Calculated properties

Crystal, Space group, System, Theory, Remark, Energy of formation [eV]
CsNa2P, Pmmn, "neutral P vacancy, 32-atom cell, from the pure elements", DFT-LDA, doubtful: it includes the strain energy of another functional's geometry, 2.60
I3MnRb, "P-1, No. 2", "neutral Li interstitial (Li_{i}), 30-atom supercell, elemental reference states", SevenNet-0 (machine-learned potential), -, -1.29
Hf2TaC2N, P3m1, "neutral N-on-C antisite (next to 3 Hf and 3 Ta), 54-atom cell, from the pure elements", DFT (PBEsol), -, -1.27
Ti3GeO8, P-4m2, "neutral O vacancy (site 2 of 4), 48-atom cell, from the pure elements", r²SCAN+D3(BJ), -, 5.58
AgCu3, "P4/mmm, No. 123", "neutral Cu-site vacancy (V_{Cu}) (next to 12 Cu), in the copper-rich limit, using a cell of 32 atoms", HSE06 hybrid DFT, doubtful: it includes the strain energy of another functional's geometry, 0.89
AlFeRuTa, "F-43m, No. 216", "neutral Fe antisite on the Ta site (Fe_{Ta}), 32-atom supercell, elemental reference states", r2SCAN meta-GGA, -, 1.84
KMg4Sb3, "P4/mmm, No. 123", "neutral Sb antisite on the Mg site (Sb_{Mg}), 32-atom supercell, elemental reference states", DFT (PBEsol), doubtful, 1.69
FeIrO4, I41md, "neutral Ir vacancy, 24-atom cell, from the pure elements", r2SCAN meta-GGA, -, 4.77
PtAu3, Pmm2, "neutral Au vacancy (site 3 of 3), 32-atom cell, Pt-rich", DFT (PBEsol), -, 0.94
Cd4SSe3, "Pm, No. 6", "neutral interstitial S (S_{i}), 32-atom supercell, elemental reference states", HSE06 hybrid DFT, doubtful: it includes the strain energy of another functional's geometry, 1.59
Ag5MgSc4, "P4/mmm, No. 123", "neutral Mg antisite on the Sc site (Mg_{Sc}) (site 2 of 2), 40-atom supercell, elemental reference states", r2SCAN meta-GGA, -, 0.16
Al8As5PSb2, "Pm, No. 6", "neutral As antisite on the Al site (As_{Al}) (site 2 of 8), 48-atom supercell, elemental reference states", DFT (PBEsol), -, 2.15